With HSE, we obtain for the (11-20) surface of CsRbAuCl (space group R3m) (9.6 Å film) a theoretical energy gap of 3.20 eV.
Calculations on a C-on-N substitution (site 2 of 4) in orthorhombic YSc6N7 (space group Immm) (7.14% C-doped) with r²SCAN yield a lattice parameter a of 3.229 Å, a unit-cell parameter b of 4.559 Å, a c-axis lattice parameter of 22.72 Å, a doped-site bond distance d_avg, averaged over the 6 nearest neighbours of 2.346 Å and a per-atom volume change ΔV/V_0 of 0.682 %.
With rev-vdW-DF2, we obtain for a S-on-Se substitution (site 1 of 2) in trigonal Nb2MoSe2Te4 (space group P3m1) (substituted fraction x = 1/8) (remark: doubtful: the cells may differ in a second way, such as a distortion that only some of them made, so their differences needn't come from the stated change) a mean density of states in a window of roughly ±0.4 eV centred on E_F of 0.642 states/eV per atom.
With GGA-PBEsol, we obtain for a neutral Nb vacancy defect (site 2 of 3) in trigonal Nb10Si6C (space group P-31m) (34-atom host supercell, chemical potentials taken from the elemental phases) an energy of formation of 1.93 eV.
With HISS, we obtain for the (101) surface of Ca4PtAu (space group P4/mmm) (16.2 Å film) a theoretical energy gap of 0.00 eV.
Calculations on tetragonal ordered Hf1.5Ti0.5Pt9In (space group I4mm) with r²SCAN yield a mean density of states in a window of roughly ±0.4 eV centred on E_F of 0.388 states/eV per atom and an alloy formation enthalpy from the P4/mmm parent compounds Ti2Pt9In and Hf2Pt9In of 2.682 meV atom⁻¹.
Calculations on Ru4Ir5 (space group I4/mmm) with rMS-RPBEl yield a theoretical energy gap of 0.00 eV.
With SOGGA11, we obtain for monoclinic LaTl2BiSe4 (space group P2/m) a B_0 of 22 GPa.